DFT results

We ran PW6B95-D3(BJ)//ωB97X-D3(BJ) on the gas-phase ligand exchange Ta((CH3)3CN)(N(CH3)2)3 + Al(CH3)2Cl → Ta((CH3)3CN)(N(CH3)2)2Cl + Al(N(CH3)2)(CH3)2 (remark: not checked against measurements) and found that its enthalpy of reaction at 298 K is -18.5 kJ/mol.

When a fluorine–hydrogen defect pair (F_O–Hᵢ) in α-alumina (spin state with total moment 1 μB for defect charge -1 and 0 μB for defect charge -2, metastable form of the defect at charge -1) is calculated with DFT (r2SCAN) (remark: one charge is never the lowest (negative U); it has rearranged away from the named sites; such values missed their lab check), the Franck–Condon shift d_FC in charge state -1, from the geometry of charge state -2 is 2.13 eV, the dimensionless Huang–Rhys coupling constant S for the defect relaxing in charge state -1 from its charge -2 geometry is 52, the effective phonon energy ħΩ in charge state -1, along the -1/-2 configuration coordinate is 36 meV, the effective phonon energy ħΩ in charge state -2, along the -1/-2 configuration coordinate is 43 meV and the photoluminescence linewidth at 0 K for recombination of a valence-band hole with the defect in charge state -2 is 0.77 eV.

We ran hybrid DFT (HSE06) on a nitrogen–scandium defect pair (N_O–Sc_Hf) in polar orthorhombic hafnium oxide (Pca2₁, #29) (charge +3, spin 1/2, on the O site with 3 Hf at a mean 2.10 Å, about C1 symmetry, nucleus: N with 2 O at 1.34 to 1.35 Å, 1 Sc at 2.29 Å and 1 Hf at 2.30 Å, part of the defect and with the most spin) (remark: the electron may be partly the host's own) and found that its smallest-magnitude principal value of the ¹⁴N hyperfine tensor is -1.51 MHz, its ¹⁴N principal hyperfine coupling constant (middle by magnitude) is -2.95 MHz, its largest-magnitude principal value of the ¹⁴N hyperfine tensor is 103 MHz and its core-polarization contribution to the ¹⁴N isotropic hyperfine coupling constant is -34.6 MHz.

When a lithium–hydrogen defect pair (Li_Zn–Hᵢ) in zinc selenide (ZnSe) (charge 0, C3v symmetry, local vibrational mode: the highest of 3, mainly a stretch of Se-H) is calculated with DFT (r2SCAN) (remark: the cell may be too small), the fractional contribution of the defect's hydrogen atom to the kinetic energy of the mode is 0.99 and the vibration angle of the defect's H atom from a ⟨111⟩ direction is 0 °.

When heavily Zn-doped 4H-SiC (P6_3mc) with 2.78% substitution on the Si sublattice (1.3×10²¹ cm⁻³) (periodic neutral impurity centers of 3m symmetry, hexagonal site with a first shell of 4 C, pristine r2SCAN lattice vectors, non-SOC calculation) is calculated with DFT (r2SCAN) (remark: not checked against measurements; another form is close in energy, and other methods may prefer it), the dopant-induced shift of the lowest split conduction-band-edge level in the minority spin channel is 0.085 eV, the spectral weight of the lowest minority-spin CBM-derived level is 74 %, the energy shift on doping of the second-lowest component of the split conduction band minimum in the minority-spin channel is 0.335 eV and the spectral weight of the second-lowest-energy component of the split conduction band minimum in the minority-spin channel is 23 %.

When a Zn atom (bonded to 5 O at 2.02 to 2.17 Å) in amorphous indium gallium zinc oxide with an atomic ratio of In:Ga:Zn = 5:1:3 (pristine, quenched model 6) is calculated with r2SCAN with semicore states (remark: such values missed their lab check; a learned potential made the glass), the nuclear quadrupole coupling constant C_Q of ⁶⁷Zn is 15.4 MHz.

When the gas-phase oxidative addition of HF to Ru(CO)₃ to form RuHF(CO)₃ is calculated with ωB97M-V//ωB97X-D3(BJ) (remark: this method missed its lab check on transition metals' reaction enthalpies), the enthalpy of reaction at 298 K is -152.6 kJ/mol, the Gibbs free energy of the products relative to the reactants at 100 °C and 1 bar is -99.3 kJ/mol, the Gibbs free energy of the products relative to the reactants at 200 °C and 1 bar is -84.7 kJ/mol, the Gibbs free energy of the products relative to the reactants at 300 °C and 1 bar is -70.2 kJ/mol and the Gibbs free energy of the products relative to the reactants at 400 °C and 1 bar is -55.7 kJ/mol.

We ran HSE06 on r2SCAN+rVV10 geometries on the AbbA BaC structure of the antiparallel (AP) bilayer with MgBr₂ above GaSe (registry given bottom first, anions in caps, strained to a shared lattice constant a) (remark: not checked against measurements) and found that its valence-band maximum (VBM) energy referenced to the upper vacuum level, at a fraction 0.21 of the path from Γ to K is -6.180 eV, its layer-projected weight of the valence band maximum (VBM) on layer 1 from the bottom is 97 %, its layer-projected weight of the valence band maximum (VBM) on layer 2 from the bottom is 3 %, its Γ-point CB edge position vs. top vacuum level is -3.390 eV, its layer 1 contribution to the CBM (layers counted from the bottom) is 98 % and its layer 2 contribution to the CBM (layers counted from the bottom) is 2 %.

When the gas-phase dissociative ionization e⁻ + Mn(CF3)(CO)5 → Mn(CO)5⁺ + CF3 + 2 e⁻ is calculated with PBE0-D3(BJ)//ωB97X-D3(BJ) (remark: not checked against measurements), the reaction threshold energy from thermochemistry at 0 K is 9.75 eV.

When a strontium–vacancy defect pair (Sr_Zr–V_O) in monoclinic zirconia (P2₁/c, #14) (charge +1, spin 1/2, on the O site with 3 Zr at a mean 2.09 Å, about C1 symmetry, nucleus: O with 4 Zr at 2.17 to 2.27 Å, 2.82 Å from the atom with the most spin) is calculated with PBEsol on HSE06 geometries (remark: this charge is never the stable one), the a_iso(¹⁷O) is -2.27 MHz, the uniaxial hyperfine constant b of the oxygen-17 nucleus (A∥ = a + 2b) is -4.59 MHz, the C_Q(¹⁷O) is -0.91 MHz and the atomic spin population (Voronoi partitioning) is 0.028 electrons.

When a missing oxygen atom near the interface of o-HfO₂(100) on a-SiO₂ (1.9 Å into the amorphous SiO2 from interface 1, at a site bonded to 2 Si, Fermi level at the VBM of orthorhombic HfO2, against O2 molecules) is calculated with DFT (r2SCAN) (remark: one site in one model; the defect moves or rebonds away from this site; not converged with the cell's size; not checked against measurements), the formation energy (q = +2) is 2.09 eV.

When a Si vacancy near the Si₄O₅N₂/Si(001) interface (4-fold Si-coordinated site in Si, 3.4 Å away from interface 1, E_F = E_V(Si), μ from elemental Si) is calculated with DFT (r2SCAN) (remark: one site in one model; a nearby site is lower; a lower state of another sort isn't counted; not checked against measurements), the formation energy (q = +2) is 4.48 eV, the formation energy (q = +1) is 4.23 eV and the formation energy (q = -1) is 4.66 eV.